anorpiment (As2S3) (No. 2), arsenic on the sulfur site, 2i site, fractional coordinates 0.5, 0.12, 0.76, growth regime where this defect forms most readily by r²SCAN+rVV10 with HSE06 band edges → formation energy ΔE_f with the Fermi level at the center of the bandgap 1.14 eV
Ca3Si8P14 (No. 14), sulfur-for-phosphorus substitution, 4e position (0.41, 0.1, 0.29), grown under conditions most conducive to this defect by r²SCAN with HSE06 band edges (remark: further charges may be stable) → E_f(q = +1, E_F = E_VBM) 1.03 eV, E_f(q = 0, E_F = E_VBM) 2.05 eV, E_f(q = -1, E_F = E_VBM) 3.02 eV
3R-MoS2 (No. 160) by r²SCAN+rVV10 → heat of formation -1.0 eV atom⁻¹; vs experimental value: MoS2 (P63/mmc): formation enthalpy -64.96 kcal/mol
Ce3CI5 (P-1), (010) surface, ending in I over I and CeI, from the bulk band edges by r²SCAN → EA 3.8 eV
hexagonal Ga2S3, tin-for-gallium substitution, 6a position (0.01, 0.33, 0), optimal growth conditions for forming this defect by r²SCAN with HSE06 band edges (remark: further charges may be stable) → formation energy ΔE_f with the Fermi level at the center of the bandgap 1.08 eV
alpha-Al2O3 (R-3c), Cl on O's site next to Zn on Al's site by PBE0 → trap level E_t − E_v (2+/+) 0.91 eV, trap level E_t − E_v (+/0) 1.17 eV
Pr(SO4)Cl (No. 14), (1 1 -2)-oriented surface, top layer O, then O by r²SCAN → surface energy γ 0.4 J/m2
Zn2SnO4 (P4122), O vacancy, site 8d at 0.01 0.26 0.76 by DD-RSH-CAM (remark: further charges may be stable) → PL FWHM (300 K, hole capture, initial charge +1) 0.69 eV
Ca3Pt7Al2 (No. 166), (10-11)-oriented surface, top layer Ca, then Pt by r²SCAN → vacuum work function 3.2 eV
Zn2Ni3O8 (No. 186), (10-10)-oriented surface, top layer a half layer of O, then O by r²SCAN+U → surface relaxation Δz of the outer O atoms (relative to the slab center, outward positive) -0.09 Å
BaAl2Ge0.5Si1.5 (No. 139), random solid solution by r²SCAN → volume 23 Å^3/atom
C (Fd-3m), Al on C's site next to Si on C's site by HSE06 → E_bind for Al_C^+ + Si_C^0 → (Al_C-Si_C)^+ (energy cost of separating the pair) 1.14 eV, E_bind for Al_C^0 + Si_C^0 → (Al_C-Si_C)^0 (energy cost of separating the pair) -1.38 eV, E_bind for Al_C^- + Si_C^0 → (Al_C-Si_C)^- (energy cost of separating the pair) -3.58 eV, E_bind for Al_C^- + Si_C^0 + 2 e⁻ → (Al_C-Si_C)^3- (energy cost of separating the pair) -3.47 eV
ZnWO3F2 (Cmcm), Al on Zn's site by r²SCAN with HSE06 band edges (remark: further charges may be stable) → trap level E_t − E_v (+/0) 4.48 eV, trap depth E_c − E_t (+/0) 0.56 eV
RbBS3 (No. 14), hydrogen at an interstitial site by r²SCAN with HSE06 band edges → FWHM at 300 K of the luminescence from electron capture by a centre of charge 0 0.52 eV
Zn4(P2S6)3 (No. 12), fluorine-for-sulfur substitution, on the 8j site with fractional coordinates 0.08, 0.35, 0.34 by r²SCAN+rVV10 with HSE06 band edges → trap level E_t − E_v (+/−) 1.75 eV, trap depth E_c − E_t (+/−) 1.02 eV
PtS (No. 84), (0 0 1)-oriented surface, top layer a half layer of Pt, then 2 S, from the bulk band edges by HSE06 → ionization potential 6.3 eV
Ba3In2P4 (No. 15), (1 0 1)-oriented surface, top layer In, then P by r²SCAN+rVV10 → direction-averaged surface stress (tensile positive) 0.3 N/m
C16H10CdN6S2 (No. 2) by r²SCAN+rVV10 → layer exfoliation energy 20.6 meV/Å^2, E_exf 40 meV per atom, ionization potential of the 2D sheet 5.71 eV, monolayer EA 3.76 eV
zircon-type HfSiO4, nitrogen-for-oxygen substitution by HSE06 → magnetic moment (q = +2) 1 Bohr magnetons, magnetic moment (q = 0) 1 Bohr magnetons, magnetic moment (q = -1) 0 Bohr magnetons
AgIn(Te1−xSex)2 (x = 0.625) (No. 122), random solid solution by HSE06 → calculated E_g bowing factor 0.29 eV
ZrGeTe3Se (No. 36) by r²SCAN+rVV10 → layer exfoliation energy 19.9 meV/Å^2, E_exf 72 meV per atom, ionization potential of the 2D sheet 5.18 eV, monolayer EA 4.16 eV
LiMg2RuH7 (No. 194), ruthenium on the magnesium site by r²SCAN with HSE06 band edges (remark: further charges may be stable) → FWHM at 300 K of the luminescence from electron capture by a centre of charge +1 0.62 eV
PdGe1−xSix (x = 0.25) (No. 62), random solid solution by r²SCAN → heat of formation -0.4 eV atom⁻¹
MnAl3 (No. 139), (0 0 1)-oriented surface, top layer MnAl, then 2 Al by r²SCAN → vacuum work function 4.5 eV
ZnIn2Te3Se (No. 1), indium vacancy, 1a position (0.48, 0.52, 1.0), optimal growth conditions for forming this defect by r²SCAN+rVV10 with HSE06 band edges → E_f(q = +3, E_F = E_VBM) 2.18 eV, E_f(q = +2, E_F = E_VBM) 1.99 eV, E_f(q = +1, E_F = E_VBM) 1.87 eV, E_f(q = 0, E_F = E_VBM) 2.46 eV, E_f(q = -1, E_F = E_VBM) 2.78 eV, E_f(q = -2, E_F = E_VBM) 3.57 eV
ordered Ga0.5Al0.5P (No. 115), magnesium-for-aluminum substitution by HSE06 → trap level E_t − E_v (0/−) 0.06 eV, trap depth E_c − E_t (0/−) 2.23 eV
CaSn (No. 63), (0 1 0)-oriented surface, top layer Ca, then Sn by r²SCAN → surface energy γ 0.4 J/m2
GaNH2 (No. 156) by r²SCAN+rVV10 → shortest N–H distance 1.02 Å, shortest Ga–H distance 1.57 Å
α-SnO, pair made of hydrogen at an interstitial site and an yttrium-for-tin substitution by HSE06 → E_bind for Y_Sn^+ + H_i^+ + 2 e⁻ → (Y_Sn-H_i)^0 (energy cost of separating the pair) 1.54 eV
La6SbP2Te3 (C2/m), (001) surface, ending in half a plane of Sb over La by r²SCAN+rVV10 → direction-averaged surface stress (tensile positive) 0.8 N/m
ZnSb2O6 (P42/mnm), interstitial H by HSE06 → trap level E_t − E_v (+/0) 2.74 eV, trap depth E_c − E_t (+/0) 0.03 eV
CdTe, pair made of a cadmium vacancy and a bromine-for-tellurium substitution by HSE06 → magnetic moment (q = +1) 0 Bohr magnetons, magnetic moment (q = -1) 0 Bohr magnetons